Ba-I by optB88-vdW -> isotropic modulus of rigidity 6.02 GPa, polycrystalline Young's modulus E 15.0 GPa, ν_iso 0.247, elastic stiffness coefficient c11 13.1 GPa, elastic stiffness coefficient c12 8.3 GPa, elastic stiffness coefficient c13 8.3 GPa; vs experimental value: shear modulus = 4.8 GPa (bcc (A2), 298 K), Young's modulus = 12.65 GPa (polycrystal, 298 K), Poisson's ratio = 0.28 (bcc), C11 = 12.6 GPa (single crystal), C12 = 8 GPa (single crystal)
Al11NaO17 in #194 by rev-vdW-DF2 -> isotropic modulus of rigidity 69.2 GPa, polycrystalline Young's modulus E 181 GPa, ν_iso 0.305, elastic stiffness coefficient c11 322 GPa, elastic stiffness coefficient c12 125 GPa, elastic stiffness coefficient c13 65.6 GPa; vs experimental value: Young's modulus = 210 GPa (beta alumina, ceramic, nominal composition), Poisson's ratio = 0.25 (β-Al2O3), C11 = 351 GPa (beta alumina, single crystal, optical interferometry), C12 = 143 GPa (beta alumina, single crystal, inelastic neutron scattering)